DFT results

A defect pair of interstitial H and a vacant Ga site (H(i)–Va(Ga)) in beta-Ga2O3 (Ga site in a shell of 4 O, mean radius 1.84 Å, charge states -1 and -2 with net moments of 1 μB and 0 μB respectively, the -2 state being metastable) was studied in DD-r2SCAN (remark: such values missed their lab check), where its vertical emission energy if radiative (electron capture at charge -1) equals 1.09 eV and its vertical photoionization energy (electron release from charge -2) equals 3.80 eV.

Within RPBE//r2SCAN+rVV10, the etch step H(g) → H (on the site's neighbour Ge), with the surface's Ge-Ge parted (the first reaction of H• near the Ge-Ge back bond of (*Ge)2GeH2; once the site has reacted with 1 H2) on H-Ge(100) surface (2×1, 1 H on each dimer atom) (simulation box with 1.28 nm² in-plane area) (remark: not checked against measurements) is found to have a reaction energy (from the separated reactants to the product) of -0.85 eV.

Within r2SCAN molecular dynamics, the recoil ejection of GaF from the surface of GaN(10-10) with one F on each top Ga and one H on each top N (T = 0 K, supercell area 0.99 nm², one trajectory following a 11.17 eV outward normal recoil of the whole GaF species, with its Ga atom 1.60 Å deeper than the topmost atom and 3 Ga–N bonds to the surface) is found to have a greatest force pulling the GaF back of 5.38 eV/Å, a rise of the GaF at the greatest force of 1.25 Å, an angle of its flight from the normal (as the GaF comes clear) of 43 degrees, a kinetic energy of its lateral motion (as the GaF comes clear) of 0.70 eV, a kinetic energy of its rotation and vibration (as the GaF comes clear) of 0.00 eV and a kinetic energy of the slab (as the GaF comes clear) of 2.00 eV.

A Zn atom (bonded to 4 O at 2.00 to 2.05 Å) in amorphous 1:2:1 indium-gallium-zinc oxide (no defects, quench #7) was studied in LAK on r2SCAN geometries (remark: such values missed their lab check; a learned potential made the glass), where its quadrupole coupling C_Q of ⁶⁷Zn equals 10.3 MHz.

Within HSE06 hybrid DFT, a defect pair of interstitial Cu and Sc at the Hf position (Cu(i)–Sc(Hf)) in monoclinic HfO2 (spin magnetic moments of 0 and 1 μB in charge states 0 and -1, respectively, metastable in charge state 0) (remark: one charge is never the lowest (negative U)) is found to have a transition level above valence band (0/-1) of 5.17 eV and a transition level below conduction band (0/-1) of 0.55 eV.

An O atom (neighbours Zn at 2.06 Å (which has 4 O), In at 2.17 Å (5 O), In at 2.18 Å (6 O), In at 2.18 Å (5 O); 3.25 Å from the defect) at an O vacancy (charge 0; the missing O was bonded to 3 In and 1 Zn; nearest metals In at 1.6 Å, Zn at 1.8 Å, In at 2.0 Å, In at 2.9 Å and In at 3.7 Å) in indium zinc oxide (amorphous, 2 In per 1 Zn) (broadening width 1 eV, energies corrected to reproduce the experimental peak in ZnO) was studied in r2SCAN with a full core hole (remark: not checked against measurements; a learned potential made the glass; includes a lasting rearrangement of the glass), where its peak cross-section of the O K-edge absorption (1st of 2 peaks) equals 0.77 Mb and its peak cross-section of the O K-edge absorption (2nd of 2 peaks) equals 1.01 Mb.

solid Cu(tfac)2 (P-1 phase, molecular solid, 1 formula unit in each primitive cell) was studied in r2SCAN-D4//rev-vdW-DF2 (remark: the same calculation in rev-vdW-DF2 missed its lab check on differences between like compounds; melting and decomposition are ignored; this method overstates metal-organics' vapor pressures, on average over tenfold; a very soft mode may overstate the entropy and pressure), where its log10 of the vapor pressure in Pa (75 °C) equals -0.2.

An ordered monolayer of the phosphonic acid C12H24F3O3P (R-PO(OH)2 → RPO3H* + ½ H2, R = 12,12,12-trifluorododecyl) on bare (110)-oriented tantalum surface (4.35 molecules/nm², 1 per cell) was studied in rev-vdW-DF2, where its number of gauche bonds in the tails equals 0 per cell, its mean number of bonds to the surface equals 2 per molecule and its mean bond length from the molecule's O to the surface's Ta equals 2.13 Å.

Within rev-vdW-DF2, SiH2I adsorbed on Si-terminated C54-TiSi2(111) precovered with 15.4 F per nm² (1.36 nm² cell) (remark: the surface itself rearranges; the layer rearranges into a lower form than its reference; an adsorbed state may be short-lived; the layer has a lower arrangement that the search missed; may include a further rebuilding of the surface) is found to have a net Bader charge on the adsorbate of 0.30 e, a work function change on adsorption of -0.30 eV and a highest harmonic wavenumber of the adsorbate of 2238 cm-1.

Within LC-ωPBE + transition-state theory with a kT/h prefactor, a Ga dangling bond with two As and one O back-bond near the Al2O3/cation-terminated In0.5Ga0.5As(001) interface (0.5 Å into the In0.5Ga0.5As from interface 2, the lower cation-terminated (001) face of In0.5Ga0.5As against Al2O3, total charge 0, reaction: Ga• + H2S → Ga-SH + H) (remark: one path at one site in one model; the dangling bond's spin starts on another atom; the released atom ends up bonded, not free; not checked against measurements) is found to have a log10 of the zero-point-corrected forward rate per second (at 125 °C) of 2.6 and a log10 of the zero-point-corrected forward rate per second (at 400 °C) of 7.0.

InSb (F-43m) with C replacing 3.12% of the Sb atoms (4.5×10²⁰ cm⁻³) (periodically arranged neutral impurities, cell dimensions from r2SCAN+rVV10 for the undoped crystal, no spin-orbit interaction) was studied in LAK on r2SCAN geometries (remark: not checked against measurements), where its number of free holes per dopant equals 1.

Within optB88-vdW//rev-vdW-DF2, the reaction Ru(acac)2(CO)2* → Ru(CH3C(O)CC(CH3)O)(acac)(CO)2* + H* on Al-terminated RuAl(100) precovered with 4.3 C2H5 per nm² (1.61 nm² cell, acac: acetylacetonate) (remark: the same calculation in rev-vdW-DF2 missed its lab check on clean surfaces' barriers; it binds differently on the clean surface) is found to have an energy of the transition state less that on the clean surface, both relative to the gas of 1.87 eV.